Simulation summary

the learned potential PET-MAD, at its own relaxed structure and not DFT's predicts that Pb7Cu2O7I4 in Cm has a V0 (MLIP-relaxed structure) of 25.31 Å3/atom, a MLIP formation energy (MLIP-relaxed structures) of -0.974 eV per atom and an energy relative to competing phases from a machine-learning potential at its own optimized geometries of 71 meV per atom. the learned potential PET-MAD, at its own relaxed structure and not DFT's gives CuRuO2 in R-3m a V0 (MLIP-relaxed structure) of 11.25 Å3/atom, a MLIP formation energy (MLIP-relaxed structures) of -0.727 eV per atom and an energy relative to competing phases from a machine-learning potential at its own optimized geometries of 159 meV per atom. the learned potential PET-OMATPES, at its own relaxed structure and not DFT's predicts that Rb2Fe3B2O8 in P321 has a V0 (MLIP-relaxed structure) of 13.99 Å3/atom, a MLIP formation energy (MLIP-relaxed structures) of -1.956 eV per atom and an energy relative to competing phases from a machine-learning potential at its own optimized geometries of 62 meV per atom. the learned potential PET-MAD, at its own relaxed structure and not DFT's predicts that Ca3Y4As3 in P6_3mc has a V0 (MLIP-relaxed structure) of 27.83 Å3/atom, a MLIP formation energy (MLIP-relaxed structures) of -1.011 eV per atom and an energy relative to competing phases from a machine-learning potential at its own optimized geometries of 87 meV per atom. the learned potential PET-OMATPES, at its own relaxed structure and not DFT's predicts that Sr3V2Re2O12 in P4/mmm has a V0 (MLIP-relaxed structure) of 12.09 Å3/atom, a MLIP formation energy (MLIP-relaxed structures) of -2.551 eV per atom and an energy relative to competing phases from a machine-learning potential at its own optimized geometries of 31 meV per atom. the learned potential PET-OMATPES, at its own relaxed structure and not DFT's gives GaCr2WO8 in Imm2 a V0 (MLIP-relaxed structure) of 10.19 Å3/atom, a MLIP formation energy (MLIP-relaxed structures) of -2.233 eV per atom and an energy relative to competing phases from a machine-learning potential at its own optimized geometries of 25 meV per atom. the learned potential PET-MAD, at its own relaxed structure and not DFT's predicts that KAg3F3 in P-31m has a V0 (MLIP-relaxed structure) of 16.42 Å3/atom, a MLIP formation energy (MLIP-relaxed structures) of -1.509 eV per atom and an energy relative to competing phases from a machine-learning potential at its own optimized geometries of 35 meV per atom. the learned potential PET-MAD, at its own relaxed structure and not DFT's gives Ba2CuZrO5 in P4/mmm a V0 (MLIP-relaxed structure) of 15.18 Å3/atom, a MLIP formation energy (MLIP-relaxed structures) of -2.765 eV per atom and an energy relative to competing phases from a machine-learning potential at its own optimized geometries of 72 meV per atom.